First-principles data

amorphous SiO2 with a methylated surface, used as a model of SiOCH, having 2.8 Si-CH3 and 1.4 OH per square nanometer, reaction OH* + HexSH → C6H13S* + H2O (HexSH = hexanethiol), in-plane cell area 1.45 nm², pressure of the gas 10 Pa / transition-state theory on rev-vdW-DF2//r²SCAN+rVV10 (remark: this method missed its lab check on sticking probabilities; one patch of a glass that a learned potential made; the slab may have a lower form) / Arrhenius activation energy of the reaction from the adsorbed state (250 °C) 1.58 eV / log10 of the rate constant of the reaction from the adsorbed state in s⁻¹ (250 °C) -3.4 / log10 of the reverse rate constant in s⁻¹ (250 °C) 3.2 / log10 of the reaction probability per collision (250 °C) -14.3